potassium niobium telluride (KNbTe2) [P63/mmc, hexagonal], (10-11) facet
functional: r2SCAN+rVV10
work function Φ: 3.2 eV

Ba2Mg2Bi3 [C2/m]
functional: r2SCAN+rVV10
calculated density: 6.30 g cm⁻³
ΔE vs. competing phases: 3 meV/atom
cohesive energy (E_coh): 3.13 eV/atom

Sr6Mn2TiGe3O18 [P4mm, tetragonal]
functional: r²SCAN
net magnetization: 0.0 μB per atom

CdCN2 [R-3m]
functional: HSE
computed lowest direct bandgap: 3.68 eV
computed SOC-corrected band gap: 3.65 eV
calculated density: 4.75 g cm⁻³
ΔE vs. competing phases: 99 meV/atom